compound, space group, method, energy of formation [eV per atom]
PtAg2Au9, P4/mmm, r²SCAN, 0.0
Mg2TaNi3Bi3, Cc, r²SCAN, -0.2
ScTiP, Pnma, r²SCAN, -1.2
pyrochlore Hg2Cu2SF6, -, r²SCAN, -1.5